Computed values

We ran RPBE//rev-vdW-DF2 on the reaction W(CH3)* → W* + CH3* on Si-terminated tetragonal WSi2(112) precovered with 4.8 CH per nm² (1.24 nm² cell) (remark: this method puts whole depositions too far uphill; the surface itself rearranges; the layer rearranges into a higher form than its reference, and a lower one may exist) and found that its reaction energy E_rxn, non-interacting separate adsorbates is -0.28 eV.
We ran r2SCAN+rVV10 on one CO2 molecule in amorphous TiSi2O6 (at one cell's bottleneck, in a ring of 3 Ti, 5 Si and 8 O atoms, centred 2.22 Å from the nearest atom of the undisturbed glass, closest contact O to O 2.50 Å) (remark: not checked against measurements; a learned potential made the glass; bonds of the glass change; for the intact gas, which may also react with the glass; counted from a lower form of the glass) and found that its permeation barrier (highest point on the lowest-barrier path through the glass, relative to the free gas) is 1.10 eV, its overall diffusion barrier along the optimal minimum-energy path (MEP) through the glass, referenced to the lowest-energy site is 1.48 eV and its ZPE correction to the permeation barrier is 0.05 eV.